DFT results

r2SCAN predicts that InAl4Sb5 (space group R3m) has a ρ of 4.520 g/cm³, an average nearest-neighbor distance of 2.685 angstrom, a cell parameter a of 4.420 angstrom, a cell length c of 54.18 angstrom and an average distance from the Sb site to its 4 nearest neighbors of 2.708 angstrom. PET-OMAD-S (machine-learned potential) gives tetragonal BaMgAsBr (space group No. 129) (-1% (110) biaxial strain) a ΔE vs. the undeformed cell of 1.188 meV/atom and an average in-plane stress (tensile positive) of -0.689 GPa. SOGGA11 predicts that InGa5P5Sb (space group P3m1) has a V/N of 22.7 Å³ per atom. BEEF-vdW gives hexagonal NaBrF2 (space group No. 194) (-1.5% [0001] uniaxial strain) a ΔE vs. the undeformed cell of 0.861 meV/atom and a uniaxial stress (tension positive) of -0.842 GPa. r2SCAN predicts that rhombohedral Ti-V-Pd compound Ti2V3Pd (space group No. 166) has a formation energy of -0.17 eV atom⁻¹. r²SCAN+D3(BJ) predicts that orthorhombic Ta2VSi2Ge (space group No. 65) has a formation energy of -0.20 eV atom⁻¹. r2SCAN gives stannite Cu2ZnSiTe4 (space group No. 121) ((100) biaxial strain, ε∥ = +2.4%, ε⊥ = 0) a ΔE vs. the undeformed cell of 11.25 meV/atom and an average in-plane stress (tensile positive) of 2.674 GPa. r2SCAN gives Ba2SrCaS4 (space group P2/m) (remark: without LO-TO splitting) an ω_max(Γ) of 252 cm-1.